a dielectric-dependent hybrid + spin-orbit coupling predicts that the junction between LaScO3 and PbZrO3, strained to PbSnO3 (001) has a hole barrier from LaScO3 into PbZrO3 of -0.851 eV, a theoretical bandgap of LaScO3 of 6.150 eV and a theoretical bandgap of PbZrO3 of 3.475 eV.